According to rev-vdW-DF2, the Al-terminated θ-CuAl2(110) / one sheet of graphene / Al-terminated θ-CuAl2(110) junction (from the bottom layer upward, supercells of 1:4:1 surface cells, maximum applied strain 1.3%, layer-to-layer rotations of 28° then 28° in the close-packed rows, zigzag rows for the sheet) (remark: the same calculation in r2SCAN missed its lab check; an idealized interface) has a work of adhesion (between the graphene and the upper CuAl2) of 0.38 J/m².